Calculated properties

CrNb3Zr2N6 (space group P3m1, #156), antiferromagnetic order between adjacent (10-10) planes by HSE03 (remark: doubtful: it includes the strain energy of another functional's geometry) => energy relative to the ferromagnetic start 64.34 meV per Cr atom